{"compound": "Al3As2Sb", "space_group": "P3m1", "method": "PET-OMat-S (machine-learned potential)", "C44 [GPa]": 30.70, "VRH Poisson's ratio": 0.255, "H_V (empirical estimate) [GPa]": 5.184, "polycrystalline longitudinal elastic wave velocity v_l [km/s]": 5.242, "transverse acoustic velocity v_T in polycrystalline form [km/s]": 3.006, "Debye characteristic temperature from elastic data [K]": 337.0}
{"compound": "TaSi4C5", "space_group": "R3m", "method": "PET-OMat-S (machine-learned potential)", "C44 [GPa]": 73.11}
{"compound": "ordered CdSe0.5Te0.5", "space_group": "P-4m2", "method": "Stillinger-Weber (force field)", "C44 [GPa]": 28.75, "VRH Poisson's ratio": 0.281, "polycrystalline longitudinal elastic wave velocity v_l [km/s]": 3.702, "transverse acoustic velocity v_T in polycrystalline form [km/s]": 2.044, "Debye characteristic temperature from elastic data [K]": 216.5}
{"compound": "NaYF4", "space_group": "R-3m", "method": "PET-MAD-S 1.6+D3(BJ) (machine-learned potential)", "C44 [GPa]": 32.73, "VRH Poisson's ratio": 0.237, "polycrystalline longitudinal elastic wave velocity v_l [km/s]": 5.400, "transverse acoustic velocity v_T in polycrystalline form [km/s]": 3.172, "Debye characteristic temperature from elastic data [K]": 438.5}
{"compound": "ordered InTe0.25Se0.375S0.375", "space_group": "P3m1", "method": "PET-OMat-S+D3(BJ) (machine-learned potential)", "C44 [GPa]": 10.94}
{"compound": "BaMnPd2", "space_group": "P4/mmm", "method": "SevenNet-l3i5 (machine-learned potential)", "C44 [GPa]": 23.58, "VRH Poisson's ratio": 0.364}
{"compound": "Li2VOsO6", "space_group": "R3", "method": "MACE-MPA-0 (machine-learned potential)", "C44 [GPa]": 76.16}
{"compound": "ordered Mg0.5Zn0.5Se", "space_group": "P3m1", "method": "SevenNet-0 (machine-learned potential)", "C44 [GPa]": 15.77, "VRH Poisson's ratio": 0.335, "polycrystalline longitudinal elastic wave velocity v_l [km/s]": 4.290, "transverse acoustic velocity v_T in polycrystalline form [km/s]": 2.138, "Debye characteristic temperature from elastic data [K]": 243.2}
{"compound": "half-Heusler TaFeSb", "method": "DFT-r2SCAN", "C44 [GPa]": 82.63, "VRH Poisson's ratio": 0.280, "polycrystalline longitudinal elastic wave velocity v_l [km/s]": 5.283, "transverse acoustic velocity v_T in polycrystalline form [km/s]": 2.921, "Debye characteristic temperature from elastic data [K]": 374.9}
{"compound": "Sc2InGaO6", "space_group": "P-6m2", "method": "MACE-MPA-0 (machine-learned potential)", "C44 [GPa]": 79.80, "VRH Poisson's ratio": 0.329, "polycrystalline longitudinal elastic wave velocity v_l [km/s]": 7.047, "transverse acoustic velocity v_T in polycrystalline form [km/s]": 3.561, "Debye characteristic temperature from elastic data [K]": 513.4}
{"compound": "Hf3Ta2Ga3", "space_group": "P63/mcm", "method": "PET-OMat-S (machine-learned potential)", "C44 [GPa]": 70.54, "VRH Poisson's ratio": 0.269, "polycrystalline longitudinal elastic wave velocity v_l [km/s]": 4.438, "transverse acoustic velocity v_T in polycrystalline form [km/s]": 2.496, "Debye characteristic temperature from elastic data [K]": 311.9}
{"compound": "LiBiO3", "space_group": "R-3c", "method": "SevenNet-0+D3(BJ) (machine-learned potential)", "C44 [GPa]": 60.21}
{"compound": "ordered Mg0.2Zn0.8S", "space_group": "I-4m2", "method": "MACE-MPA-0 (machine-learned potential)", "C44 [GPa]": 39.17, "VRH Poisson's ratio": 0.321, "polycrystalline longitudinal elastic wave velocity v_l [km/s]": 5.416, "transverse acoustic velocity v_T in polycrystalline form [km/s]": 2.781, "Debye characteristic temperature from elastic data [K]": 337.4}
{"compound": "Mg3SeTe2", "space_group": "P3m1", "method": "PET-OMAD-S (machine-learned potential)", "C44 [GPa]": 9.82, "VRH Poisson's ratio": 0.364, "polycrystalline longitudinal elastic wave velocity v_l [km/s]": 3.767, "transverse acoustic velocity v_T in polycrystalline form [km/s]": 1.743, "Debye characteristic temperature from elastic data [K]": 186.5}
{"compound": "TiSiC2", "space_group": "P63mc", "method": "PET-OMat-S (machine-learned potential)", "C44 [GPa]": 42.18, "VRH Poisson's ratio": 0.310, "polycrystalline longitudinal elastic wave velocity v_l [km/s]": 8.869, "transverse acoustic velocity v_T in polycrystalline form [km/s]": 4.654, "Debye characteristic temperature from elastic data [K]": 678.4}
{"compound": "InBNSb", "space_group": "P3m1", "method": "MACE-MPA-0 (machine-learned potential)", "C44 [GPa]": 9.40, "VRH Poisson's ratio": 0.353, "polycrystalline longitudinal elastic wave velocity v_l [km/s]": 3.448, "transverse acoustic velocity v_T in polycrystalline form [km/s]": 1.643, "Debye characteristic temperature from elastic data [K]": 207.8}
{"compound": "MnCoPd3Ni3", "space_group": "P-4m2", "method": "SevenNet-l3i5 (machine-learned potential)", "C44 [GPa]": 88.82, "VRH Poisson's ratio": 0.336, "polycrystalline longitudinal elastic wave velocity v_l [km/s]": 5.213, "transverse acoustic velocity v_T in polycrystalline form [km/s]": 2.592, "Debye characteristic temperature from elastic data [K]": 368.9}
{"compound": "ordered Cd0.625Zn0.375S0.125Se0.875", "space_group": "R3m", "method": "PET-OMat-S (machine-learned potential)", "C44 [GPa]": 16.40}
{"compound": "CdCrTe2", "space_group": "R3m", "method": "PET-OMat-S (machine-learned potential)", "C44 [GPa]": 7.41, "VRH Poisson's ratio": 0.402, "polycrystalline longitudinal elastic wave velocity v_l [km/s]": 3.045, "transverse acoustic velocity v_T in polycrystalline form [km/s]": 1.232, "Debye characteristic temperature from elastic data [K]": 129.2}
{"compound": "LiAgIn2Te4", "space_group": "I-4", "method": "PET-OMAD-S (machine-learned potential)", "C44 [GPa]": 18.77}
{"compound": "YScSi", "space_group": "I4/mmm", "method": "PET-OMat-S (machine-learned potential)", "C44 [GPa]": 43.68}
{"compound": "AgCuAl", "space_group": "P3m1", "method": "EAM (force field)", "C44 [GPa]": 32.80, "VRH Poisson's ratio": 0.360, "polycrystalline longitudinal elastic wave velocity v_l [km/s]": 4.874, "transverse acoustic velocity v_T in polycrystalline form [km/s]": 2.282, "Debye characteristic temperature from elastic data [K]": 307.7}
{"compound": "VZrC2", "space_group": "P4/mmm", "method": "MACE-MPA-0 (machine-learned potential)", "C44 [GPa]": 126.9, "VRH Poisson's ratio": 0.243, "polycrystalline longitudinal elastic wave velocity v_l [km/s]": 8.493, "transverse acoustic velocity v_T in polycrystalline form [km/s]": 4.950, "Debye characteristic temperature from elastic data [K]": 731.8}
{"compound": "Ba3Zr2Te7", "space_group": "I4/mmm", "method": "MACE-MPA-0 (machine-learned potential)", "C44 [GPa]": 12.63, "VRH Poisson's ratio": 0.329, "polycrystalline longitudinal elastic wave velocity v_l [km/s]": 3.374, "transverse acoustic velocity v_T in polycrystalline form [km/s]": 1.705, "Debye characteristic temperature from elastic data [K]": 170.1}